DFT results

PBEsol gives the (0001) facet of rhombohedral Li₅Sn₂ in R3̄m (6.6 Å slab) a density of states within about 0.2 eV of the Fermi energy of 0.432 states/eV per atom.